Simulation summary

crystal  system  method  remark  Mn self-force constant along the softest principal axis [eV/Å²]  on-site force constant of Mn along the intermediate principal axis [eV/Å²]  Mn self-force constant along the stiffest principal axis [eV/Å²]
zincblende silicon carbide  Mn-on-C substitution, charge +1, 2 unpaired electrons, Mn relaxed off the site, like an interstitial beside a vacancy  PBEsol  from a small supercell, whose images affect the defect strongly  6.6  24.1  24.1
c-silicon  substitutional Mn dopant, neutral, 3 unpaired electrons  HSE06  rough, as its electronic state depends on the k-points  6.7  6.8  10.8